DFT results

With rev-vdW-DF2, we obtain for the reaction Mo((CH3)3CN)* → Mo* + (CH3)3CN* on Mo(110) precovered with 10.7 O per nm² (1.12 nm² cell) (remark: this method missed its lab check on clean surfaces' barriers; the layer has a lower arrangement that the search missed; the layer rearranges into a higher form than its reference, and a lower one may exist; no saddle, and the path may rise further) an energy of the proposed path's top above the separately adsorbed products of 0.78 eV.